DFT-LDA predicts that beta1-AlCu₃ (+0.5% uniaxial strain along [111]) has an average DOS within approximately ±0.2 eV of the Fermi level of 0.258 states/eV per atom, a mean Fermi speed of 11.99 10⁵ m/s, an energy relative to the unstrained structure of 0.224 meV per atom and an axial stress under uniaxial loading (tensile positive) of 1.478 GPa.

WC predicts that Ge₂HfSi₂Ta₃ (#6) has an average DOS within approximately ±0.2 eV of the Fermi level of 0.544 states/eV per atom.

DFT (PBEsol) gives intermetallic Cu₇AgIn (#44) an average DOS within approximately ±0.2 eV of the Fermi level of 0.303 states/eV per atom.

HSE06+D3(BJ) gives Mo₂S₃Se₃Ta (#8) an average DOS within approximately ±0.2 eV of the Fermi level of 0.230 states/eV per atom.